Relaxed structures from a DFT study of the aqueous cleavage of the Si-Si bond of SiH(SiH3)2-SiH3 (a cluster model of silicon) by F⁻; 3 further explicit waters

They can include metastable forms and fragments. Learned potentials proposed many of the starting structures.

An intermediate (1 F, 16 H, 3 O and 4 Si atoms, charge -1, singlet), relaxed in B3LYP-D4 in a continuum of water:
24
pbc="F F F"
Si 1.162 0.375 -3.13
Si 0.145 0.095 -1.041
Si 0.912 -2.268 -0.967
Si 1.452 0.553 0.849
F -0.555 1.845 -1.085
O -1.842 -2.068 1.922
O -1.784 0.549 2.804
O -2.106 2.522 0.941
H 1.221 1.769 -3.661
H 0.467 -0.445 -4.165
H 2.566 -0.126 -3.071
H -1.263 -0.386 -0.921
H 0.549 -3.103 -2.164
H 2.38 -2.532 -0.789
H 0.29 -3.03 0.175
H 1.249 1.886 1.487
H 2.889 0.477 0.456
H 1.256 -0.471 1.915
H -1.068 -2.251 1.366
H -1.757 -1.12 2.181
H -1.865 1.279 2.139
H -0.986 0.758 3.313
H -1.517 2.315 0.172
H -1.796 3.378 1.273
